Computed values

r2SCAN meta-GGA predicts that LiScGaZr2N5 in P3m1 has a volumetric mass density of 5.17 g/cc and an atomisation energy per atom of 5.89 eV per atom.
r2SCAN+rVV10 gives sodium aluminum dioxide (NaAlO2) in I-42d a magnetic moment per atom of 0.0 μB per atom.
r2SCAN meta-GGA predicts that Sr2AlRuO6 in Fm-3m has a highest magnetic moment on any atom of 1.48 μ_B and a magnetisation μ_0M of 0.00 T.
r2SCAN meta-GGA predicts that Mg8Co3Cu5Sb8 in R3m (remark: the magnetic order is undecided) has a magnetic moment per atom of 0.1 μB per atom.
r2SCAN meta-GGA predicts that Co4Ni4Pd in Cmcm has a bulk modulus B_0 of 216 GPa.
r2SCAN+U gives Li8Mn3Si4O15 in Cm a signed distance to the hull of all other phases (positive above) of 50 meV atom⁻¹.
r2SCAN meta-GGA gives BeWN2 in P63mc a volumetric mass density of 10.35 g/cc, a signed distance to the hull of all other phases (positive above) of -92 meV atom⁻¹ and an atomisation energy per atom of 6.25 eV per atom.
r2SCAN meta-GGA gives GeTaO4 in Pnna an average volume per atom of 12 Å³/atom.
r2SCAN meta-GGA gives Y2Ge3N4 in P2221 an E_f of -0.8 eV per atom.
r2SCAN+rVV10 predicts that CaLa2As2Te in P3m1 has a magnetic moment per atom of 0.0 μB per atom.
r2SCAN+rVV10 predicts that Ti2VMoTe5 in P21/m has a volumetric mass density of 6.80 g/cc, a signed distance to the hull of all other phases (positive above) of 123 meV atom⁻¹, an atomisation energy per atom of 4.27 eV per atom and a DOS at the Fermi level of 0.23 per eV per atom.
r2SCAN+U predicts that Ru2VO5 in Pmn21 has an E_f of -1.6 eV per atom.
r2SCAN meta-GGA predicts that NbOF in R-3m has a magnetic moment per atom of 0.0 μB per atom.
r2SCAN+U predicts that La2VO5 in P21/m (remark: the magnetic order is undecided) has a highest magnetic moment on any atom of 0.75 μ_B, a magnetisation μ_0M of 0.09 T and a magnetic energy difference ΔE = E_other − E_FM (lowest-energy other order) of 0.0 meV per magnetic atom.
HSE06 hybrid DFT gives CuZn2(PO4)2 in I4cm a calculated E_g of 4.2 eV.
r2SCAN+rVV10 gives Au2TaTe4 in I-42m an average volume per atom of 31 Å³/atom.